Computed values

Formula, Space group, Theory, ΔHf [eV per atom]
GaScS3, R3m, r2SCAN+rVV10, -1.50
Sc3Zr6Al2Ge6Te, Pmmn, r2SCAN+rVV10, -0.89